Computed values

* NiPdPtFe (I-4m2): PBEsol a-axis lattice constant 3.795 Å, length of lattice vector c 7.220 Å, mass per unit volume 13.28 g/cc, average nearest-neighbor distance 2.619 Å
* 4H-Ge, +2% [0001] uniaxial strain: HSE06 calculated E_gap 0.37 eV
* ordered Y2Si2.5Ge0.5 (C2/m), +0.5% [001] uniaxial strain: PBEsol electronic DOS in a window of about ±0.2 eV centered on the Fermi energy 0.270 states/eV per atom, E_strain 0.214 meV per atom, axial stress under uniaxial loading (tensile positive) 0.668 GPa
* Mg2GeO4 (I4/mmm): LDA calculated Eg^dir 3.272 eV; vs lab value: Mg2GeO4 (spinel, Fd-3m): optical gap = 5.1 eV (film, spectroscopic ellipsometry)
* CoErC (P42/mmc), +0.8% [100] uniaxial strain: PBEsol+DMFT largest long-lived d-shell local moment in the paramagnetic state 0.623 Bohr magnetons, maximum short-time (τ = 0) d-shell moment 1.541 Bohr magnetons, quasiparticle mass enhancement 1/Z 2.108
* Nb3TiS4Se4 (P3m1), at 6 GPa: HSE06+D3(BJ) calculated E_gap 0.00 eV
* In2CO (R-3m): r2SCAN V/N 14.8 A^3/atom
* CuLuBaS2Se (Cmcm): PET-OMat-S (machine-learned potential) V/N 24.0 A^3/atom
* chalcopyrite ZnSiAs2, ε_biax = -1.2% in the (110) plane: PBEsol E_strain 3.234 meV per atom, average in-plane normal stress (+ tensile, − compressive) -1.940 GPa
* LiNbS2 (P-6m2): LDA electron effective mass m* 0.46 m_0
* Cr4Ta5 (I4/mmm): r2SCAN a-axis lattice constant 9.371 Å, length of lattice vector c 3.094 Å, mass per unit volume 13.60 g/cc, average nearest-neighbor distance 2.624 Å, shortest center-to-vertex distance in the Cr coordination polyhedron 2.595 Å, longest Cr bond length in the first coordination shell 3.212 Å
* orthorhombic InLaO3 (Pnma): PBEsol calculated Eg^dir 2.869 eV